Simulation summary

CsMo2SbO8 (Pcc2) | r²SCAN | ΔE_f -2.0 eV/atom
monoclinic LiBeN (P2₁/c) | r2SCAN+rVV10 | ΔE_f -1.0 eV/atom
rhombohedral CsSnH₃ (R3m) | r2SCAN+rVV10 | ΔE_f -0.1 eV/atom
tetragonal KGa₂Ge₂ (I4/mmm) | r2SCAN+rVV10 | ΔE_f -0.2 eV/atom
tetragonal Na₂CuSbS₄ (I-42m) | r²SCAN | ΔE_f -0.6 eV/atom
orthorhombic TiSnO₄ (P2₁2₁2) | r²SCAN | ΔE_f -2.6 eV/atom
Li3HSe (P63/mmc) | r2SCAN+rVV10 | ΔE_f -1.0 eV/atom
rhombohedral ThTaN₃ (R-3c) | r²SCAN | ΔE_f -1.7 eV/atom
SrHg3Bi (Cm) | r²SCAN | ΔE_f -0.4 eV/atom
LaB5C (P4mm) | r²SCAN | ΔE_f -0.4 eV/atom
hexagonal MoTeSe (P6₃mc) | HSE06+D3 | ΔE_f -0.5 eV/atom
Na2ZnNCl (P4/mmm) | r2SCAN+rVV10 | ΔE_f -0.9 eV/atom